DFT results

Within HSE06 + spin-orbit coupling, mobile holes (h⁺) in InSr2F7 (P21/c, monoclinic) (remark: The holes are so heavy that they may hop rather than move in bands, which the calculation assumes) is found to have a Seebeck coefficient at 300 K (doping 1e+18 per cm³) of 823 μV/K, a Seebeck coefficient at 300 K (doping 1e+19 per cm³) of 624 μV/K, a Seebeck coefficient at 300 K (doping 1e+20 per cm³) of 426 μV/K and a Seebeck coefficient at 300 K (doping 1e+21 per cm³) of 229 μV/K. Within r²SCAN + spin-orbit coupling, conduction-band electrons in Li3BN2 (P21/c, monoclinic) is found to have a Seebeck coefficient at 300 K (doping 1e+18 per cm³) of -505 μV/K, a Seebeck coefficient at 300 K (doping 1e+19 per cm³) of -313 μV/K, a Seebeck coefficient at 300 K (doping 1e+20 per cm³) of -147 μV/K and a Seebeck coefficient at 300 K (doping 1e+21 per cm³) of -38 μV/K. Electrons in CuSCN (P63mc) was studied in r²SCAN + spin-orbit coupling, where its Seebeck coefficient at 300 K (doping 1e+18 per cm³) equals -623 μV/K, its Seebeck coefficient at 300 K (doping 1e+19 per cm³) equals -426 μV/K, its Seebeck coefficient at 300 K (doping 1e+20 per cm³) equals -241 μV/K and its Seebeck coefficient at 300 K (doping 1e+21 per cm³) equals -88 μV/K. Within r²SCAN + spin-orbit coupling, electrons in Bi4As2S3 (P-3m1) (remark: The undoped crystal's own electrons and holes change the coefficient by 10 μV/K or more up to 10¹⁹ per cm³ at 300 K, up to 10¹⁹ at 600 K and up to 10²⁰ at 900 K, and the second set's often at heavier doping and lower temperature too. Those values, of which some even have their sign reversed, hang on the gap, and on giving electrons and holes the same relaxation time. r2SCAN usually makes a gap too narrow. HSE06 gives these bands a gap of 0.10 eV) is found to have a Seebeck coefficient at 300 K (doping 1e+18 per cm³) of 31 μV/K, a Seebeck coefficient at 300 K (doping 1e+19 per cm³) of -76 μV/K and a Seebeck coefficient at 300 K (doping 1e+20 per cm³) of -51 μV/K. Mobile holes (h⁺) in Hf3N4 (C2/m, monoclinic) was studied in r²SCAN + spin-orbit coupling (remark: The undoped crystal's own electrons and holes change the coefficient by 10 μV/K or more up to 10¹⁸ per cm³ at 900 K, and the second set's often at heavier doping and lower temperature too. Those values hang on the gap, and on giving electrons and holes the same relaxation time. r2SCAN usually makes a gap too narrow. HSE06 gives these bands a gap of 1.88 eV), where its Seebeck coefficient at 300 K (doping 1e+18 per cm³) equals 593 μV/K, its Seebeck coefficient at 300 K (doping 1e+19 per cm³) equals 396 μV/K, its Seebeck coefficient at 300 K (doping 1e+20 per cm³) equals 206 μV/K and its Seebeck coefficient at 300 K (doping 1e+21 per cm³) equals 63 μV/K. Within HSE06 + spin-orbit coupling, mobile holes (h⁺) in InSb2Se (C2/m, monoclinic) is found to have a Seebeck coefficient at 300 K (doping 1e+18 per cm³) of 321 μV/K, a Seebeck coefficient at 300 K (doping 1e+19 per cm³) of 247 μV/K, a Seebeck coefficient at 300 K (doping 1e+20 per cm³) of 82 μV/K and a Seebeck coefficient at 300 K (doping 1e+21 per cm³) of 17 μV/K. Within HSE06 + spin-orbit coupling, mobile holes (h⁺) in BiZnBa2Sb (Cmc21, orthorhombic) is found to have a Seebeck coefficient at 300 K (doping 1e+18 per cm³) of 331 μV/K, a Seebeck coefficient at 300 K (doping 1e+19 per cm³) of 160 μV/K and a Seebeck coefficient at 300 K (doping 1e+20 per cm³) of 67 μV/K. Conduction-band electrons in AlSiSe3 (P-31m, trigonal) was studied in HSE06 + spin-orbit coupling, where its Seebeck coefficient at 300 K (doping 1e+18 per cm³) equals -277 μV/K, its Seebeck coefficient at 300 K (doping 1e+19 per cm³) equals -110 μV/K and its Seebeck coefficient at 300 K (doping 1e+20 per cm³) equals -62 μV/K. Within r²SCAN + spin-orbit coupling, conduction-band electrons in LiGaN4H8 (P21, monoclinic) is found to have a Seebeck coefficient at 300 K (doping 1e+18 per cm³) of -394 μV/K, a Seebeck coefficient at 300 K (doping 1e+19 per cm³) of -204 μV/K and a Seebeck coefficient at 300 K (doping 1e+20 per cm³) of -64 μV/K. Mobile holes (h⁺) in LaSrAsTe (R3m, rhombohedral) was studied in HSE06 + spin-orbit coupling, where its Seebeck coefficient at 300 K (doping 1e+18 per cm³) equals 395 μV/K, its Seebeck coefficient at 300 K (doping 1e+19 per cm³) equals 214 μV/K, its Seebeck coefficient at 300 K (doping 1e+20 per cm³) equals 93 μV/K and its Seebeck coefficient at 300 K (doping 1e+21 per cm³) equals 29 μV/K. Conduction-band electrons in ZrInCuSeS2 (Cmcm, orthorhombic) was studied in r²SCAN + spin-orbit coupling (remark: The undoped crystal's own electrons and holes change the coefficient by 10 μV/K or more up to 10¹⁸ per cm³ at 600 K and up to 10¹⁹ at 900 K, and the second set's often at heavier doping and lower temperature too. Those values hang on the gap, and on giving electrons and holes the same relaxation time. r2SCAN usually makes a gap too narrow. HSE06 gives these bands a gap of 1.06 eV), where its Seebeck coefficient at 300 K (doping 1e+18 per cm³) equals -595 μV/K, its Seebeck coefficient at 300 K (doping 1e+19 per cm³) equals -399 μV/K, its Seebeck coefficient at 300 K (doping 1e+20 per cm³) equals -214 μV/K and its Seebeck coefficient at 300 K (doping 1e+21 per cm³) equals -67 μV/K. Within HSE06 + spin-orbit coupling, mobile holes (h⁺) in TaCoTe2 (P3m1, trigonal) is found to have a Seebeck coefficient at 300 K (doping 1e+18 per cm³) of 514 μV/K, a Seebeck coefficient at 300 K (doping 1e+19 per cm³) of 319 μV/K, a Seebeck coefficient at 300 K (doping 1e+20 per cm³) of 150 μV/K and a Seebeck coefficient at 300 K (doping 1e+21 per cm³) of 30 μV/K. Mobile holes (h⁺) in CsCl-type GaRh was studied in HSE06 + spin-orbit coupling, where its Seebeck coefficient at 300 K (doping 1e+18 per cm³) equals -3 μV/K, its Seebeck coefficient at 300 K (doping 1e+19 per cm³) equals -3 μV/K, its Seebeck coefficient at 300 K (doping 1e+20 per cm³) equals -3 μV/K and its Seebeck coefficient at 300 K (doping 1e+21 per cm³) equals -3 μV/K. Holes in orthorhombic Y2TiO5 (Pnma) was studied in HSE06 + spin-orbit coupling, where its Seebeck coefficient at 300 K (doping 1e+18 per cm³) equals 700 μV/K, its Seebeck coefficient at 300 K (doping 1e+19 per cm³) equals 501 μV/K, its Seebeck coefficient at 300 K (doping 1e+20 per cm³) equals 302 μV/K and its Seebeck coefficient at 300 K (doping 1e+21 per cm³) equals 102 μV/K. Holes in NdVO4 (I41/amd) was studied in r²SCAN + spin-orbit coupling, where its Seebeck coefficient at 300 K (doping 1e+18 per cm³) equals 780 μV/K, its Seebeck coefficient at 300 K (doping 1e+19 per cm³) equals 582 μV/K, its Seebeck coefficient at 300 K (doping 1e+20 per cm³) equals 384 μV/K and its Seebeck coefficient at 300 K (doping 1e+21 per cm³) equals 194 μV/K. Mobile holes (h⁺) in Sc2SiS (R-3m, rhombohedral) was studied in r²SCAN + spin-orbit coupling (remark: The undoped crystal's own electrons and holes change the coefficient by 10 μV/K or more up to 10²¹ per cm³ at 300 K, up to 10²¹ at 600 K and up to 10²¹ at 900 K, and the second set's often at heavier doping and lower temperature too. Those values, of which some even have their sign reversed, hang on the overlap, and on giving electrons and holes the same relaxation time. r2SCAN can close a real gap. HSE06 gives these bands no gap), where its Seebeck coefficient at 300 K (doping 1e+18 per cm³) equals -5 μV/K, its Seebeck coefficient at 300 K (doping 1e+19 per cm³) equals -5 μV/K, its Seebeck coefficient at 300 K (doping 1e+20 per cm³) equals -5 μV/K and its Seebeck coefficient at 300 K (doping 1e+21 per cm³) equals -4 μV/K. Within HSE06 + spin-orbit coupling, electrons in IrSi3P3 (P21) is found to have a Seebeck coefficient at 300 K (doping 1e+18 per cm³) of -522 μV/K, a Seebeck coefficient at 300 K (doping 1e+19 per cm³) of -328 μV/K, a Seebeck coefficient at 300 K (doping 1e+20 per cm³) of -158 μV/K and a Seebeck coefficient at 300 K (doping 1e+21 per cm³) of -53 μV/K. Mobile holes (h⁺) in Bi2La4O9 (P1, triclinic) was studied in r²SCAN + spin-orbit coupling, where its Seebeck coefficient at 300 K (doping 1e+18 per cm³) equals 680 μV/K, its Seebeck coefficient at 300 K (doping 1e+19 per cm³) equals 482 μV/K, its Seebeck coefficient at 300 K (doping 1e+20 per cm³) equals 283 μV/K and its Seebeck coefficient at 300 K (doping 1e+21 per cm³) equals 89 μV/K. Electrons in Mg3NF3 (Pm-3m) was studied in HSE06 + spin-orbit coupling, where its Seebeck coefficient at 300 K (doping 1e+18 per cm³) equals -377 μV/K, its Seebeck coefficient at 300 K (doping 1e+19 per cm³) equals -189 μV/K and its Seebeck coefficient at 300 K (doping 1e+20 per cm³) equals -56 μV/K. Electrons in ZnSb2 (P21/c) was studied in HSE06 + spin-orbit coupling, where its Seebeck coefficient at 300 K (doping 1e+18 per cm³) equals -376 μV/K, its Seebeck coefficient at 300 K (doping 1e+19 per cm³) equals -219 μV/K, its Seebeck coefficient at 300 K (doping 1e+20 per cm³) equals -118 μV/K and its Seebeck coefficient at 300 K (doping 1e+21 per cm³) equals -28 μV/K. Within r²SCAN + spin-orbit coupling, holes in Ag2Te2O7 (Imma) (remark: The undoped crystal's own electrons and holes change the coefficient by 10 μV/K or more up to 10²¹ per cm³ at 300 K, up to 10²¹ at 600 K and up to 10²¹ at 900 K, and the second set's often at heavier doping and lower temperature too. Those values, of which some even have their sign reversed, hang on the overlap, and on giving electrons and holes the same relaxation time. r2SCAN can close a real gap. HSE06 gives these bands a gap of 0.65 eV; The holes are so heavy that they may hop rather than move in bands, which the calculation assumes) is found to have a Seebeck coefficient at 300 K (doping 1e+18 per cm³) of -67 μV/K, a Seebeck coefficient at 300 K (doping 1e+19 per cm³) of -66 μV/K, a Seebeck coefficient at 300 K (doping 1e+20 per cm³) of -51 μV/K and a Seebeck coefficient at 300 K (doping 1e+21 per cm³) of 70 μV/K. Within HSE06 + spin-orbit coupling, conduction-band electrons in VTa9O25 (I-4, tetragonal) is found to have a Seebeck coefficient at 300 K (doping 1e+18 per cm³) of -602 μV/K, a Seebeck coefficient at 300 K (doping 1e+19 per cm³) of -404 μV/K, a Seebeck coefficient at 300 K (doping 1e+20 per cm³) of -203 μV/K and a Seebeck coefficient at 300 K (doping 1e+21 per cm³) of -33 μV/K. Within HSE06 + spin-orbit coupling, mobile holes (h⁺) in hydroxylborite (Mg3BO6H3) (remark: The holes are so heavy that they may hop rather than move in bands, which the calculation assumes) is found to have a Seebeck coefficient at 300 K (doping 1e+18 per cm³) of 886 μV/K, a Seebeck coefficient at 300 K (doping 1e+19 per cm³) of 688 μV/K, a Seebeck coefficient at 300 K (doping 1e+20 per cm³) of 489 μV/K and a Seebeck coefficient at 300 K (doping 1e+21 per cm³) of 291 μV/K. Within r²SCAN + spin-orbit coupling, mobile holes (h⁺) in Y3LaO6 (Ia-3, cubic) is found to have a Seebeck coefficient at 300 K (doping 1e+18 per cm³) of 709 μV/K, a Seebeck coefficient at 300 K (doping 1e+19 per cm³) of 511 μV/K, a Seebeck coefficient at 300 K (doping 1e+20 per cm³) of 314 μV/K and a Seebeck coefficient at 300 K (doping 1e+21 per cm³) of 127 μV/K. Conduction-band electrons in TaO2 (I41/a, tetragonal) was studied in HSE06 + spin-orbit coupling, where its Seebeck coefficient at 300 K (doping 1e+18 per cm³) equals -642 μV/K, its Seebeck coefficient at 300 K (doping 1e+19 per cm³) equals -445 μV/K, its Seebeck coefficient at 300 K (doping 1e+20 per cm³) equals -255 μV/K and its Seebeck coefficient at 300 K (doping 1e+21 per cm³) equals -109 μV/K. Within HSE06 + spin-orbit coupling, mobile holes (h⁺) in Mg3SnC4O12 (R32, rhombohedral) (remark: The holes are so heavy that they may hop rather than move in bands, which the calculation assumes) is found to have a Seebeck coefficient at 300 K (doping 1e+18 per cm³) of 752 μV/K, a Seebeck coefficient at 300 K (doping 1e+19 per cm³) of 553 μV/K, a Seebeck coefficient at 300 K (doping 1e+20 per cm³) of 355 μV/K and a Seebeck coefficient at 300 K (doping 1e+21 per cm³) of 160 μV/K. Within HSE06 + spin-orbit coupling, mobile holes (h⁺) in BiCa3P (Pnma, orthorhombic) is found to have a Seebeck coefficient at 300 K (doping 1e+18 per cm³) of 377 μV/K, a Seebeck coefficient at 300 K (doping 1e+19 per cm³) of 199 μV/K, a Seebeck coefficient at 300 K (doping 1e+20 per cm³) of 95 μV/K and a Seebeck coefficient at 300 K (doping 1e+21 per cm³) of 25 μV/K. Within HSE06 + spin-orbit coupling, conduction-band electrons in Bi2Ca2Sr2O (I4/mmm, tetragonal) is found to have a Seebeck coefficient at 300 K (doping 1e+18 per cm³) of -322 μV/K, a Seebeck coefficient at 300 K (doping 1e+19 per cm³) of -143 μV/K and a Seebeck coefficient at 300 K (doping 1e+20 per cm³) of -41 μV/K. Conduction-band electrons in Cu3AsS4 (I-42m, tetragonal) was studied in r²SCAN + spin-orbit coupling (remark: The undoped crystal's own electrons and holes change the coefficient by 10 μV/K or more up to 10¹⁹ per cm³ at 300 K, up to 10²⁰ at 600 K and up to 10²⁰ at 900 K, and the second set's often at heavier doping and lower temperature too. Those values, of which some even have their sign reversed, hang on the overlap, and on giving electrons and holes the same relaxation time. r2SCAN can close a real gap. HSE06 gives these bands a gap of 0.72 eV), where its Seebeck coefficient at 300 K (doping 1e+18 per cm³) equals 15 μV/K, its Seebeck coefficient at 300 K (doping 1e+19 per cm³) equals -21 μV/K, its Seebeck coefficient at 300 K (doping 1e+20 per cm³) equals -90 μV/K and its Seebeck coefficient at 300 K (doping 1e+21 per cm³) equals -30 μV/K. Conduction-band electrons in Y2BaSi2O7F2 (P-1, triclinic) was studied in r²SCAN + spin-orbit coupling, where its Seebeck coefficient at 300 K (doping 1e+18 per cm³) equals -492 μV/K, its Seebeck coefficient at 300 K (doping 1e+19 per cm³) equals -298 μV/K, its Seebeck coefficient at 300 K (doping 1e+20 per cm³) equals -134 μV/K and its Seebeck coefficient at 300 K (doping 1e+21 per cm³) equals -47 μV/K. Within HSE06 + spin-orbit coupling, mobile holes (h⁺) in wurtzite ZnTe (P63mc, hexagonal) is found to have a Seebeck coefficient at 300 K (doping 1e+18 per cm³) of 393 μV/K, a Seebeck coefficient at 300 K (doping 1e+19 per cm³) of 215 μV/K, a Seebeck coefficient at 300 K (doping 1e+20 per cm³) of 100 μV/K and a Seebeck coefficient at 300 K (doping 1e+21 per cm³) of 25 μV/K. Within HSE06 + spin-orbit coupling, mobile holes (h⁺) in ordered AgInTe1.5S0.5 (C2, monoclinic) is found to have a Seebeck coefficient at 300 K (doping 1e+18 per cm³) of 411 μV/K, a Seebeck coefficient at 300 K (doping 1e+19 per cm³) of 231 μV/K, a Seebeck coefficient at 300 K (doping 1e+20 per cm³) of 110 μV/K and a Seebeck coefficient at 300 K (doping 1e+21 per cm³) of 38 μV/K.